DFT results

Compound & Symmetry & Case & Method & Remark & Result \\
\hline
orthorhombic In3AlAs2Sb2 & Pmm2, orthorhombic & +1% strain applied along the [010] axis & LDA & - & E(ε) − E(0) 0.645 meV/atom; stress along the uniaxial loading direction (positive for tension) 0.715 GPa \\
BaMg2P2O8 & P-3 & - & PET-MAD-S 1.6 (machine-learned potential) & without LO-TO splitting & maximum zone-center phonon frequency (no LO-TO splitting) 1167 cm-1 \\